[r²SCAN+rVV10] BaAg2HfS4 (I222, No. 23): gap slope with pressure = -72.2 meV/GPa, calculated gap slope with log volume = 3.02 eV, calculated least direct gap slope with log volume = 3.39 eV, hydrostatic bulk modulus = 41.9 GPa
[r²SCAN] SrNb2O6 (strontium metaniobate) (P-31m, No. 162): gap slope with pressure = 3.2 meV/GPa, calculated gap slope with log volume = -0.28 eV, calculated least direct gap slope with log volume = -0.64 eV, hydrostatic bulk modulus = 87.1 GPa
[r²SCAN] Ba2InGe (P21/m, No. 11): gap slope with pressure = -54.8 meV/GPa, calculated gap slope with log volume = 1.52 eV, calculated least direct gap slope with log volume = 2.12 eV, log moment slope with log volume = 0.07, hydrostatic bulk modulus = 27.8 GPa
[r²SCAN] PtSO4 (platinum(II) sulfate) (P42/m, No. 84): gap slope with pressure = 34.4 meV/GPa, calculated gap slope with log volume = -0.98 eV, calculated least direct gap slope with log volume = -1.16 eV, hydrostatic bulk modulus = 28.6 GPa
[r²SCAN] LaSnF5 (C2/c): gap slope with pressure = 70.5 meV/GPa, calculated gap slope with log volume = -0.74 eV, calculated least direct gap slope with log volume = -1.00 eV, hydrostatic bulk modulus = 10.4 GPa
[r²SCAN] Cs2KBiF6 (Fm-3m, No. 225): gap slope with pressure = 1.6 meV/GPa, calculated gap slope with log volume = -0.05 eV, calculated least direct gap slope with log volume = -1.01 eV, hydrostatic bulk modulus = 32.6 GPa
[r²SCAN] Ba4Sb2O9 (P63/m, No. 176): gap slope with pressure = 76.0 meV/GPa, calculated gap slope with log volume = -6.01 eV, calculated least direct gap slope with log volume = -5.91 eV, hydrostatic bulk modulus = 79.1 GPa
[r²SCAN] Mg3PN (Pnma): gap slope with pressure = -2.8 meV/GPa, calculated gap slope with log volume = 0.27 eV, calculated least direct gap slope with log volume = 0.27 eV, hydrostatic bulk modulus = 95.8 GPa
[r²SCAN] Ba3HoRu2O9 (P63/mmc, No. 194) (remark: 4f levels left out; 4f moments left out): gap slope with pressure = 16.7 meV/GPa, calculated gap slope with log volume = -2.23 eV, log moment slope with log volume = 0.14, hydrostatic bulk modulus = 133 GPa
[r²SCAN+rVV10] Bi2MnSe4 (manganese bismuth selenide) (C2/m, No. 12): gap slope with pressure = -5.1 meV/GPa, calculated gap slope with log volume = 0.25 eV, calculated least direct gap slope with log volume = -0.36 eV, log moment slope with log volume = 0.13, hydrostatic bulk modulus = 48.2 GPa
[r²SCAN+U] Cu2FeGaO4 (P-3m1, No. 164): gap slope with pressure = -6.2 meV/GPa, calculated gap slope with log volume = 0.97 eV, calculated least direct gap slope with log volume = 0.76 eV, log moment slope with log volume = 0.06, hydrostatic bulk modulus = 157 GPa
[r²SCAN+rVV10] C17H19NO2 (P21): gap slope with pressure = -82.8 meV/GPa, calculated gap slope with log volume = 0.98 eV, calculated least direct gap slope with log volume = 0.82 eV, hydrostatic bulk modulus = 11.9 GPa
[r²SCAN] Sc3InS6 (R3, No. 146): gap slope with pressure = -5.2 meV/GPa, calculated gap slope with log volume = 0.45 eV, calculated least direct gap slope with log volume = -0.67 eV, hydrostatic bulk modulus = 86.2 GPa
[r²SCAN+U] V(BF4)F (C2/c): gap slope with pressure = 5.4 meV/GPa, calculated gap slope with log volume = -0.12 eV, calculated least direct gap slope with log volume = -0.21 eV, log moment slope with log volume = 0.00, hydrostatic bulk modulus = 21.4 GPa
[r²SCAN+rVV10] Cs2Li2TiSe4 (C222, No. 21): gap slope with pressure = -57.1 meV/GPa, calculated gap slope with log volume = 1.14 eV, calculated least direct gap slope with log volume = 0.81 eV, hydrostatic bulk modulus = 19.9 GPa
[r²SCAN+rVV10] BaEr2Te4 (Pnma, No. 62) (remark: 4f levels left out): gap slope with pressure = -72.6 meV/GPa, calculated gap slope with log volume = 3.33 eV, calculated least direct gap slope with log volume = 3.33 eV, hydrostatic bulk modulus = 45.8 GPa
[r²SCAN] CaLaGa3OS6 (P21, No. 4): gap slope with pressure = 24.4 meV/GPa, calculated gap slope with log volume = -1.48 eV, calculated least direct gap slope with log volume = -0.94 eV, hydrostatic bulk modulus = 60.9 GPa
[r²SCAN+rVV10] C10H10F2S2 (P-1): gap slope with pressure = -108 meV/GPa, calculated gap slope with log volume = 1.28 eV, calculated least direct gap slope with log volume = 1.32 eV, hydrostatic bulk modulus = 11.9 GPa
[r²SCAN+rVV10] Ba3Sn2P4 (P21/c): gap slope with pressure = -24.8 meV/GPa, calculated gap slope with log volume = 1.06 eV, calculated least direct gap slope with log volume = 1.68 eV, hydrostatic bulk modulus = 42.8 GPa
[r²SCAN] CuRuF7 (Imma, No. 74): gap slope with pressure = -47.2 meV/GPa, calculated gap slope with log volume = 0.48 eV, calculated least direct gap slope with log volume = 0.74 eV, log moment slope with log volume = 0.05, hydrostatic bulk modulus = 10.2 GPa
[r²SCAN] NaSr4Sb3O12 (P21/c): gap slope with pressure = 56.9 meV/GPa, calculated gap slope with log volume = -7.07 eV, hydrostatic bulk modulus = 124 GPa
[r²SCAN] ordered Sr0.5Ca0.5CO3 (Pmc21, No. 26): gap slope with pressure = 44.2 meV/GPa, calculated gap slope with log volume = -3.38 eV, hydrostatic bulk modulus = 76.5 GPa
[r²SCAN+rVV10] CdSbP (C2, No. 5): gap slope with pressure = -41.0 meV/GPa, calculated gap slope with log volume = 1.67 eV, calculated least direct gap slope with log volume = -2.77 eV, hydrostatic bulk modulus = 40.6 GPa
[r²SCAN+U] Ni3OF5 (Pmn21, No. 31): gap slope with pressure = -36.0 meV/GPa, calculated gap slope with log volume = 4.34 eV, calculated least direct gap slope with log volume = 4.15 eV, log moment slope with log volume = 0.05, hydrostatic bulk modulus = 121 GPa
[r²SCAN] Na3TaF8 (sodium octafluorotantalate) (C2/c, No. 15): gap slope with pressure = 26.2 meV/GPa, calculated gap slope with log volume = -1.27 eV, calculated least direct gap slope with log volume = -1.10 eV, hydrostatic bulk modulus = 48.6 GPa
[r²SCAN] ordered Mg0.75Zn0.25O (Cmmm, No. 65): gap slope with pressure = 44.0 meV/GPa, calculated gap slope with log volume = -7.61 eV, calculated least direct gap slope with log volume = -7.69 eV, hydrostatic bulk modulus = 173 GPa
[r²SCAN+rVV10] SnGeO3 (R-3): gap slope with pressure = -284 meV/GPa, calculated gap slope with log volume = 7.42 eV, calculated least direct gap slope with log volume = 3.38 eV, hydrostatic bulk modulus = 26.1 GPa
[r²SCAN+rVV10] C5H11N2O5P (P-1): gap slope with pressure = -58.7 meV/GPa, calculated gap slope with log volume = 1.10 eV, calculated least direct gap slope with log volume = 0.95 eV, hydrostatic bulk modulus = 18.7 GPa
[r²SCAN+U] Cu2Co3O8 (P-1, No. 2): gap slope with pressure = 7.6 meV/GPa, calculated gap slope with log volume = -1.54 eV, calculated least direct gap slope with log volume = -1.45 eV, log moment slope with log volume = 0.59, hydrostatic bulk modulus = 204 GPa
[r²SCAN] K2NiF4-type Rb2ZnF4 (I4/mmm): gap slope with pressure = 31.1 meV/GPa, calculated gap slope with log volume = -1.44 eV, calculated least direct gap slope with log volume = -3.60 eV, hydrostatic bulk modulus = 46.5 GPa
[r²SCAN] CuAsF6 (copper(I) hexafluoroarsenate) (C2/m, No. 12): gap slope with pressure = 12.8 meV/GPa, calculated gap slope with log volume = -0.28 eV, calculated least direct gap slope with log volume = -0.35 eV, hydrostatic bulk modulus = 21.5 GPa
[r²SCAN+rVV10] C17H16N4 (Pc, No. 7): gap slope with pressure = 28.0 meV/GPa, calculated gap slope with log volume = -0.33 eV, calculated least direct gap slope with log volume = -0.36 eV, hydrostatic bulk modulus = 11.7 GPa